Computed values

## Mo at the [1-100](11-23) STGB in hcp Ru (tilt axis [1-100], boundary plane (11-23)), substitutional at a Ru site 2.0 Å from the GB plane, one solute per 0.83 nm²
r²SCAN results
remark: this method missed its lab check
energy change on moving the solute from a substitutional site in bulk Ru to the segregation site: -0.08 eV